Calculated properties

Ti-site-substituted BaTiO<sub>3</sub> in the perovskite structure (4 Sn per 8 f.u.) (one quasi-random cell, stress-free) was studied in DFT-PBEsol (remark: not checked against measurements), where its energy relative to 0.5 perovskite BaTiO3 + 0.5 perovskite BaSnO3 equals -4.1 meV per formula unit.